Computed values

[DFT (PBEsol)] rutile-type TiO2 with 1 substitutional Al on the Ti sublattice and 1 interstitial H per 8-formula-unit cell, lowest arrangement found, (110) film at 0% biaxial strain, space group P1, the ideal rutile cell's axes a ≤ b, single domain at 0 K and fixed strain (remark: the same calculation in r2SCAN+rVV10 missed its lab check; the cell is polar, so this may be a frozen ferroelectric's response; undoped rutile TiO2 comes out much too soft): mean static permittivity = 120, static permittivity normal to the film = 96.4, static permittivity along a = 85.1, static permittivity along b = 97.0, static permittivity along c = 178
[r2SCAN + Boltzmann transport] P21/m AuAl(010) with one adsorbed O atom per cell, 160 Å² surface cell, cell with β = 92° (remark: this method missed its lab check on pure metals; includes a change of the whole surface's reconstruction; a wider cell would probably scatter more): diffuseness 1 - p of electron scattering (share of drift momentum lost, 0 if specular) = 0.414, added resistivity times thickness per surface of a thick film (averaged over current directions) = 8.48 μΩ cm nm, added resistivity times thickness per surface of a thick film (current along [100]) = 10.74 μΩ cm nm, added resistivity times thickness per surface of a thick film (current perpendicular to [100]) = 6.24 μΩ cm nm, diffuse-scattering cross-section per defect = 29.1 Å², rise in resistivity times thickness over the clean surface's, scaled to one defect per nm² = 5.95 μΩ cm nm
[r2SCAN ΔSCF] a-In–Ga–Zn–O with cation ratio In:Ga:Zn = 3:1:1, Zn atom (neighbours O at 1.88, 1.90, 2.05 and 2.07 Å; nearest metal Zn at 2.76 Å), defect-free, quenched sample 2 (remark: not checked against measurements; a learned potential made the glass): core-level Zn 2p binding-energy shift (relative to its element's mean in the defect-free film) = -0.12 eV
[binary-encounter-Bethe (BEB) theory on Hartree-Fock orbitals with an ωB97M-V threshold] gaseous VO(OH), name: hydroxooxovanadium (remark: not checked against measurements; Hartree-Fock's electronic state may differ from DFT's): electron-impact ionization rate coefficient (Maxwellian electrons, kT = 2 eV) = 2.1e-16 m³/s, electron-impact ionization rate coefficient (Maxwellian electrons, kT = 3 eV) = 1.5e-15 m³/s, electron-impact ionization rate coefficient (Maxwellian electrons, kT = 5 eV) = 9.3e-15 m³/s, electron-impact ionization rate coefficient (Maxwellian electrons, kT = 10 eV) = 4.7e-14 m³/s
[DD-RSH-CAM] HfZrO4 [P21], C on O's site, an ordered alloy, on the 2a site with 2 Zr + 2 Hf + 4 O neighbours at a mean 2.38 Å (remark: an unsure finite-size correction): transition level above valence band (+6/+4) = 3.27 eV, transition level below conduction band (+6/+4) = 3.47 eV
[CCSD(T)//PBE0-D3(BJ)] the gas-phase reaction MoBr5 + NH3 → MoBr4(NH2) + HBr (remark: not checked against measurements): reaction enthalpy at 298 K = -3.4 kJ/mol
[HSE06 on r2SCAN geometries] amorphous InGaZnO4 cooled from the melt at 270 K/ps, In atom (bonded to 6 O; 2.79 Å from the defect) at interstitial H (charge +1; as a hydroxyl; nearest metals In at 2.7 Å, Zn at 2.8 Å, In at 2.8 Å, In at 3.1 Å and In at 3.1 Å) (remark: such values missed their lab check, which had only other elements; a learned potential made the glass; includes a lasting rearrangement of the glass): quadrupole coupling C_Q of ¹¹⁵In = -150 MHz
[r2SCAN-D4//ωB97X-D3(BJ)] the gas-phase protolysis GeH4 + HCl → GeH3Cl + H2 (remark: the same calculation in ωB97M-V missed its lab check on activation energies): activation enthalpy at 298 K (from separated reactants, singlet path) = 151.1 kJ/mol
[ωB97M(2)//PBE0-D3(BJ)] gas-phase reaction BHMe2 → BHMe + Me (remark: not checked against measurements): bond dissociation enthalpy at 298 K = 442.0 kJ/mol
[DFT (r2SCAN)] LuNiB4 [Pbam], r2SCAN structure, axes c < a < b: product ρλ of resistivity and mean free path (constant mean free path, along a) = 19.2 ×10⁻¹⁶ Ω m², product ρλ of resistivity and mean free path (constant mean free path, along b) = 32.0 ×10⁻¹⁶ Ω m², product ρλ of resistivity and mean free path (constant mean free path, along c) = 10.6 ×10⁻¹⁶ Ω m², product ρλ of resistivity and mean free path (constant mean free path, from the conductivity's mean over directions) = 16.9 ×10⁻¹⁶ Ω m²
[r2SCAN+rVV10] SiOCH, modeled as methylated amorphous SiO2 with 2.8 Si-CH3 and 1.4 OH per nm², full inhibitor layer of tris(dimethylamino)(methyl)silane (bound by SiMe(NMe2)3 + H* → SiC5H15N2* + C2H7N), 1.45 nm² cell, 0.7 molecules per nm² (remark: another form might fill its gaps; one patch of a glass that a learned potential made; the slab may have a lower form): highest occupied level of the slab (relative to vacuum) = -5.00 eV, lowest unoccupied level of the slab (relative to vacuum) = -1.22 eV
[r2SCAN+rVV10] a-Al2O3 functionalized with OH at 7.2 groups/nm², C atom (bonded to 3 H and C; one of 2 alike) of intact adsorbed HNEt2, coverage 0.90 per nm² (remark: one small patch, and a learned potential made the glass; the surface is metastable, as it has a lower form): bond length C-H = 1.09 Å, bond length C-C = 1.51 Å, height above the adsorbate-free surface's top heavy atom = 1.3 Å
[HSE06 on r2SCAN+rVV10 geometries] monoclinic (P21/c) HfO2 with Se on 6.25% of the anion sites, stress-free, Hf32O60Se4 cell (remark: not checked against measurements): energy relative to the polar Pca21 phase = -78.0 meV per formula unit
[hybrid DFT (HSE06)] monoclinic Ga2O3, Te_O center, on the O site with 3 Ga neighbours at a mean 1.91 Å, net spin 0 μB at charge +4 and 1 μB at charge +3 (remark: the same atoms are lower as another defect; a lower electronic state was found; one charge is never the lowest (negative U); the host also self-traps holes; such energies were too low in their lab check): vertical emission energy if radiative (hole capture at charge +3) = 0.07 eV
[r2SCAN on HSE06 geometries] wurtzite GaN, Si_Ga-V_Ga complex, charge 0, spin 1, about C1 symmetry (remark: the ground state is unsure): net spin on all the Ga atoms = -0.04 electrons, net spin on all the N atoms = 2.03 electrons, net spin on all the Si atoms = 0.00 electrons
[transition-state theory on HSE06-D3(BJ)//r2SCAN+rVV10] amorphous HfO2 with 6.7 OH per nm², reaction MoO2Cl2 → MoO2Cl* + Cl* at a full inhibitor layer of trimethoxy(propyl)silane (bound by Si(nPr)(OMe)3 + H* → SiC5H13O2* + CH4O; 2.5 per nm²), 1.19 nm² cell, gas at 10 Pa (remark: not checked against measurements; from a constrained structure, not a true saddle; in the adsorbed product the ligand only bridges to the surface; one patch of a glass that a learned potential made; the product can fall back, so it assumes a further step that takes 1 s; the top may be a constrained point on the way into the layer; with estimated vibrations): log10 of the net rate per site in s⁻¹, ignoring competing reactions (250 °C) = -1.0, log10 of the net rate per site in s⁻¹, ignoring competing reactions (400 °C) = -3.9, log10 of the net rate per site in s⁻¹, ignoring competing reactions (550 °C) = -5.6
[r2SCAN-D4//ωB97X-D3(BJ)] the gas-phase ion-pair formation e⁻ + Zn(acac)2 → Zn(acac)⁺ + acac⁻ + e⁻, acac: acetylacetonato (remark: not checked against measurements): thermochemical threshold energy at 0 K = 8.41 eV
[DFT (r2SCAN)] Al3Sc [Pm-3m], Zn_Sc center, rich limits set by the pure elements or spontaneous vacancies, ignoring other compounds (remark: not checked against measurements): solution energy (Al-rich, Zn from bulk Zn) = 0.95 eV, solution energy (Sc-rich, Zn from bulk Zn) = 2.92 eV
[B2GP-PLYP-D3(BJ)//ωB97X-D3(BJ)] gas-phase dissociative ionization e⁻ + MeSO3H → CH3SO3⁺ (rearranged) + H + 2 e⁻, parent molecule: methanesulfonic acid (remark: not checked against measurements): thermochemical threshold energy at 0 K = 13.03 eV
[DFT (PBEsol)] HfO2:Ti (12.5 cat%) in the monoclinic P21/c phase, clamped to the polar phase's (001) plane at -2% biaxial strain, in its own lowest orientation, one quasi-random Hf28Ti4O64 cell (remark: not checked against measurements): mean static permittivity (at fixed strain) = 19.5, static permittivity normal to the film (at fixed strain, with its long axis along the film's normal and its twofold axis in the film's plane) = 16.1, mean optical permittivity = 5.29, lowest principal static permittivity (at fixed strain) = 15.6, middle principal static permittivity (at fixed strain) = 21.1, highest principal static permittivity (at fixed strain) = 21.9
[RPBE//r2SCAN+rVV10] otherwise H-covered Si(001)-(2×1) with SB steps (nonrebonded), reaction Si3H8(g) → Si2H5* + SiH3* (dissociative adsorption) at two neighbouring atoms of a step's edge (bare Si and bare Si), 4.73 nm² cell (remark: r2SCAN+rVV10 missed its lab check on barriers; a spin crossing wasn't calculated): activation barrier (from the adsorbed state) = 0.65 eV, transition-state energy (relative to the separated reactants) = 1.15 eV, reverse barrier = 2.50 eV, overall barrier (largest rise from any state to a later one) = 1.15 eV
[rev-vdW-DF2 on r2SCAN+rVV10 geometries] non-crystalline SiC hydrogenated to 42 at.% H (cell formula Si40C44H60), reaction Si-H + HF → Si-F + H2 of one molecule with one Si-H bond, at one 1.5 Å bond picked for a low product, with the attacked Si bonded to 1 H and 3 C, and the leaving H to 1 Si (remark: barely checked against measurements; the glass is a bond-switching model; probably about 0.2 eV too low, to judge by coupled cluster on molecules): transition-state energy (relative to the free gas and the empty glass) = 1.00 eV, activation barrier (from the molecule's lowest state beside the bond) = 1.38 eV
[rev-vdW-DF2] NH3 adlayer on the Si/Ti-terminated C54-TiSi2(131) surface (a < b < c), 1.11 nm² cell (remark: not checked against measurements): mean adsorption energy per adsorbate (negative if bound) (0.9 per nm²) = -1.45 eV, mean adsorption energy per adsorbate (negative if bound) (3.6 per nm²) = -1.12 eV, mean adsorption energy per adsorbate (negative if bound) (5.4 per nm²) = -0.86 eV, mean adsorption energy per adsorbate (negative if bound) (6.3 per nm²) = -0.77 eV
[DFT (r2SCAN)] Ni vacancy on Al-terminated D513 Ni2Al3(10-10), ideal cut, lowest-energy termination (remark: this method missed its lab check on pure metals' adatoms; its lowest form is Al vacancy plus Al on Ni's site; a lower path may exist): migration barrier (along [010]) = 2.35 eV, activation energy of diffusion, formation plus migration (along [010], stoichiometric crystal at 300 °C) = 2.64 eV, saddle-point energy relative to the unreconstructed defect (along [010]) = 2.27 eV, migration barrier (across [010]) = 2.69 eV, activation energy of diffusion, formation plus migration (across [010], stoichiometric crystal at 300 °C) = 2.98 eV, saddle-point energy relative to the unreconstructed defect (across [010]) = 2.61 eV
[DD-PBE0 on r2SCAN geometries] Ba atom dissolved interstitially in amorphous SiO2, charge +2, Fermi level at mid-gap, mean over cells' lowest sites (remark: not checked against measurements; a learned potential made the glass): solution energy (against a free Ba atom) = -5.87 eV
[r2SCAN+SOC] SrPt3Al2 [P6/mmm] (remark: not checked against measurements; the lattice has imaginary phonons at 295 K in one or more functionals): Fermi surface area summed over both spins = 17.0 Å⁻², mean Fermi velocity = 9.92 ×10⁵ m/s, density of states at the Fermi level = 0.224 states/(eV atom)
[r2SCAN+rVV10] CNMe adsorbed on bare Cu(111), coverage 1.14 per nm², intact: shortest bond from adsorbate C to surface Cu = 1.95 Å, largest change in C-N bond length on adsorption = 0.037 Å, largest change in C-H bond length on adsorption = 0.009 Å
[scalar-relativistic r2SCAN] Ca + Tl system (two neutral atoms in free space), lowest electronic state found, classical scattering by the repulsive part of the potential, by centre-of-mass energy (remark: not checked against measurements): momentum-transfer cross section (at 100 eV) = 4.88 Å², momentum-transfer cross section (at 300 eV) = 2.95 Å², momentum-transfer cross section (at 1000 eV) = 1.59 Å², momentum-transfer cross section (at 3000 eV) = 0.832 Å²
[HSE06-D3//r2SCAN+rVV10] SF6 on a fluorinated rutile TiO2(110) slab with 5.2 terminal and 5.2 bridging F per square nanometre, coverage 0.87 per nm², intact (remark: not checked against measurements; depends on the slab's thickness; the surface is metastable, as it has a lower form): adsorption energy (negative if bound) = -0.26 eV
[PBEsol ΔSCF on r2SCAN geometries] monoclinic ZrO2 [P21/c], N_i center, charge +1, atom: O with 1 N at 1.46 Å and 3 Zr at 2.15 to 2.39 Å, 1.5 Å from the defect (remark: such values missed their lab check): core-level O 1s binding-energy shift (relative to the same site in the perfect crystal) = 2.32 eV, core-level O 1s binding-energy shift (relative to the mean over O's sites in the perfect crystal) = 2.09 eV
[HISS] an O vacancy with added 2 F near the interface of amorphous HfO2 on amorphous In2O3, 2.4 Å into the amorphous In2O3 from interface 1 (remark: one site in one model; a lower structure may be missing; not checked against measurements): passivation reaction energy (negative if exothermic) exchanging atoms with F2 molecules (Fermi level at mid-gap of amorphous In2O3) = -4.80 eV, passivation reaction energy (negative if exothermic) from 2 HF, releasing H2 (Fermi level at mid-gap of amorphous In2O3) = 1.28 eV
[r2SCAN + T-matrix and Boltzmann transport] w-InN, Al_In center, neutral, 1e20 defects/cm³, averaged over directions (remark: this method missed its lab check): reduction of the lattice thermal conductivity at 300 K = 45 %, added thermal resistivity at 300 K = 6.9 m K/kW